{"compound": "As4Se3 (tetraarsenic triselenide)", "space_group": "Pnma", "method": "HSE06+D3(BJ)", "calculated minimum direct band gap [eV]": 1.772}
{"compound": "In4Sb3Bi", "space_group": "P-43m", "method": "MACE-MPA-0 (machine-learned potential)", "cell volume per atom [Å3/atom]": 36.9}
{"compound": "Sb4Te4SeS", "space_group": "P2/m", "method": "r2SCAN+rVV10", "remark": "doubtful: the gap is so narrow that the bands may be inverted", "directionally averaged hole effective mass (harmonic mean) [m_0]": 0.089}
{"compound": "ordered In0.5Ga0.5SbO4", "space_group": "P-1", "method": "LDA", "cell volume per atom [Å3/atom]": 11.6}
{"compound": "TeCl3", "space_group": "Cm", "system": "at 6 GPa", "method": "HSE06+D3", "cell volume per atom [Å3/atom]": 23.8}
{"compound": "Ag2ZnSiO4", "space_group": "Pc", "system": "-1% uniaxial strain along [001]", "method": "HSE06", "remark": "without LO-TO splitting", "highest optical phonon frequency at Γ [cm⁻¹]": 933}
{"compound": "ordered Hg0.6Zn0.4Se", "space_group": "R3m", "method": "LDA", "cell volume per atom [Å3/atom]": 25.5}
{"compound": "ordered Cd0.6Hg0.4Se0.4Te0.6", "space_group": "R3m", "method": "PBEsol", "elastic tensor component C44 [GPa]": 12.37, "Poisson's ratio from the Hill-averaged bulk and shear moduli": 0.357, "polycrystalline longitudinal sound velocity [km/s]": 3.090, "polycrystalline transverse sound velocity [km/s]": 1.456, "Debye temperature (elastic) [K]": 154.0}